Calculated properties

zircon-type hafnium orthosilicate, Al(Si)–Si(Hf) complex, charge-state-specific ground-state geometry by HSE06 hybrid DFT (remark: the supercell may bias an open shell's anisotropy; not checked against measurements) → lowest principal value of the elastic dipole (positive if it expands the crystal) (charge -2, Fermi level at the valence band top) 6.6 eV, middle principal value of the elastic dipole (positive if it expands the crystal) (charge -2, Fermi level at the valence band top) 13.1 eV, highest principal value of the elastic dipole (positive if it expands the crystal) (charge -2, Fermi level at the valence band top) 23.1 eV
TiN(100) (clean surface), surface Ti atom (bonded to 5 N, and to N of the adsorbate; 0.2 Å above the adsorbate-free surface's top heavy atom) beside the adsorbed product of the step NH3 → NH2* + H* (NH3 dissociates at a bond to H), 0.86 nm⁻² coverage by r2SCAN on r2SCAN+rVV10 geometries (remark: the program warned about the relaxation's electronic state; the product may have lower forms) → Bader charge of Ti (ground state) 2.00 e, Bader charge of Ti (with the core hole, counting its charge) 1.63 e
Cu2O(111) (clean surface), C atom (in C2H5; bonded to 2 H and C, and to O of the surface) of reacted ZnEt2 (split into C2H5Zn (on Cu and O) and C2H5O (with O from the slab, with no bond to the surface)), 0.81 nm⁻² coverage by PBEsol ΔSCF on r2SCAN+rVV10 geometries (remark: its lab check passed, but had no case like this; another termination may be more stable; the surface is metastable, as it has a lower form; includes a rearrangement of the slab; other products may be lower; less sure, as electrons probably drifted into a level that the hole pulls down) → core-level C 1s binding energy (from the vacuum level of the adsorbate-free surface, calibrated to one measured line) 291.27 eV
short-circuited metal-insulator-metal stack (metal: Pt(111), insulator: wurtzite AlN(0001)), 8 cation planes thick, fcc Pt strained to fit the film, single domain, with 1/3 F added for each outermost cation at its top interface, polarized away from the top interface, planes counted from the interface that the polarization points away from by r2SCAN+rVV10 (remark: not checked against measurements; an interface reacted) → out-of-plane polar cation-anion offset in cation plane 7 0.59 Å, out-of-plane polar cation-anion offset in cation plane 8 0.63 Å
amorphous phase of In-Ga-Zn-O with 1:3:6 cation stoichiometry, Zn atom (bonded to 4 O; to 5 O without the defect; 3.57 Å from the defect) at interstitial H (charge -1; as a hydroxyl; nearest metals Zn at 2.2 Å, Zn at 2.4 Å, Ga at 2.4 Å, Zn at 2.7 Å and Zn at 2.8 Å) by r2SCAN meta-GGA (remark: not checked against measurements; a learned potential made the glass; metals trap two of the electrons, and in HSE06 such forms are almost never as stable as charge +1; includes a lasting rearrangement of the glass; without the cell's charged background, about 0.2 eV higher per unit of positive charge; with the core hole its sign may differ) → initial-state Zn 1s binding-energy shift (relative to its element's mean in the defect-free film) 0.18 eV, initial-state Zn 1s binding-energy shift (relative to the same atom without the defect) -0.09 eV
HfZrO4 [Pc], Y on Zr's site, net spin 2 μB at charge +1 and 1 μB at charge 0 by r2SCAN meta-GGA (remark: the same atoms are lower as another defect; one charge would lose its carrier to a band) → mass-weighted displacement ΔQ between the charge states (+1/0) 2.27 amu^½ Å, largest displacement of an atom between the charge states (+1/0) 0.13 Å
low-density amorphous InGaZnO4 (4.75 g/cm³), nearest metal to an H on metal at an O vacancy holding one H (charge +1) by r2SCAN ΔSCF (remark: not checked against measurements; a learned potential made the glass; some sites include a lasting rearrangement of the glass) → scatter (1σ) of the core-level Ga 2p binding-energy shift (over 13 sites where that is Ga) 0.31 eV
gaseous NbF4(OtBu), name: (tert-butoxo)tetrafluoroniobium by binary-encounter-Bethe (BEB) theory on Hartree-Fock orbitals with an ωB97M-V threshold (remark: not checked against measurements) → total electron-impact ionization cross section at 100 eV 17.5 Å², total electron-impact ionization cross section at 200 eV 15.3 Å², total electron-impact ionization cross section at 500 eV 9.71 Å², total electron-impact ionization cross section at 1000 eV 6.08 Å²
Si(001)/SiO2/HfO2 stack, Si atom (bonded to 2 O at 1.63 to 1.64 Å and 2 Si at 2.37 to 2.44 Å; 4.6 Å from the defect's centre; 0.2 Å into the Si from the Si/SiO2 interface at the channel's upper face) at interstitial H (charge +1; 0.9 Å into the Si from the Si/SiO2 interface at the channel's upper face) in a stack by PBEsol ΔSCF on HSE06 geometries (remark: atoms' shifts narrowly missed their lab check; one small model of the interface; the frozen core made Si's shifts 12% too large in test molecules) → core-level Si 2p binding-energy shift (relative to the mean line inside the Si without the defect) 2.02 eV, initial-state part of the Si 2p shift (relative to the mean line inside the Si without the defect) 1.44 eV, final-state (screening) part of the Si 2p shift (relative to the mean line inside the Si without the defect) 0.58 eV
Te-doped InN (P63mc, 1.39% of N sites substituted, 4.5×10²⁰ cm⁻³), periodic neutral impurities, r2SCAN lattice of the undoped host, spin-orbit coupling neglected by LAK on r2SCAN geometries (remark: not checked against measurements) → dopant scattering potential for electrons (rms matrix element times cell volume, between states 0.37 Å⁻¹ apart and 0.90 eV from the band edge) 43 eV Å³
pristine Ir(111) slab, band of the umbrella of CH3 bonded to Pt (the lower in wavenumber of 2 such; 2 modes per cell) at the reacting site after the step Pt(MeCp)Me3 → C9H15Pt* + H* (Pt(MeCp)Me3 dissociates at a C-H bond of the ring's methyl), computational cell 1.0 nm² in area by rev-vdW-DF2 (remark: not checked against measurements; the product may have lower forms) → infrared intensity (per cell, field normal to the surface) 0.2 km/mol
oxygen vacancy (V_O) close to the interface between amorphous Hf0.5Zr0.5O2 and amorphous SiO2, d_int = 0.3 Å (in a-Hf0.5Zr0.5O2, from interface #1) by HSE06 hybrid DFT (remark: one site in one model; a metastable level; this method missed its lab check) → transition level above valence band of amorphous Hf0.5Zr0.5O2 (+1/0) 2.43 eV
rhombohedral lanthanum aluminum oxide, N(O)–N(O) complex, charge 0, atom: N with 1 N at 1.67 Å, 1 Al at 1.86 Å and 4 La at 2.35 to 3.25 Å, part of the defect by HSE06 ΔSCF on r2SCAN geometries (remark: such values missed their lab check) → core-level N 1s binding-energy shift (relative to N on O's site at charge -1) 2.06 eV
CH2 adsorbed on Rh(111) precovered with 6.0 Cl per nm², 1.01 nm² cell by rev-vdW-DF2 → net Bader charge on the adsorbate -0.15 e, work function change on adsorption -0.04 eV, highest harmonic wavenumber of the adsorbate 3007 cm-1
CCHCHO* → CCHCO* + H* on Pt(111) by rev-vdW-DF2 (remark: not checked against measurements) → reaction energy (each species adsorbed separately) -0.35 eV
β-Si3N4 (0001) surface without adsorbates, surface Si atom (bonded to 3 N, and to N of the adsorbate; 0.4 Å below the adsorbate-free surface's top heavy atom) beside intact adsorbed N2, 0.67 nm⁻² coverage by r2SCAN ΔSCF on r2SCAN+rVV10 geometries (remark: its lab check passed, but had no case like this; the surface is metastable, as it has a lower form) → core-level Si 2p3/2 binding energy (from the vacuum level of the adsorbate-free surface, calibrated to one measured line) 107.54 eV, core-level Si 2p3/2 binding-energy shift (relative to the substrate's own line) 0.73 eV, initial-state part of the Si 2p3/2 shift (relative to the substrate's own line) 0.64 eV, final-state (screening) part of the Si 2p3/2 shift (relative to the substrate's own line) 0.09 eV